{"formula": "TiN(111)/o-Hf0.5Zr0.5O2/TiN(111) capacitor with 5.6 excess O atoms/nm²", "case": "Hf atom (bonded to 1 H at 1.99 Å and 6 O at 2.04 to 2.39 Å; bonded to the added H; 2.7 Å into the orthorhombic Hf0.5Zr0.5O2 from the electrode's outer plane that the polarization points towards) at H on O's site (1.9 Å into the orthorhombic Hf0.5Zr0.5O2 from the electrode's outer plane that the polarization points towards) in a stack", "xc": "PBEsol ΔSCF on r2SCAN geometries", "remark": "atoms' shifts narrowly missed their lab check; one small model of the interface; the oxide has a head-to-head domain wall; a final state screened by an electron from the metal, up to 1 eV under the poorly screened one; the oxide's binding energies are probably too high", "offset of the solid's Fermi-referenced Hf 4f binding energy from the vacuum-referenced Hf 4f ionization energy of gaseous HfF4 [eV]": -9.08}